DFT results

When the reaction N-H* + Sn(NMe2)4 → N-Sn(NMe2)3* + HNMe2 (first ligand exchange) on NH2- and H-passivated Si(100)-2×1 with one of each per dimer, lined up on opposite sides of the dimer row (periodic cell with a 1.18 nm² cross section) is calculated with r²SCAN+rVV10, the equilibrium length of the product's newly created Sn-N bond is 2.02 Å.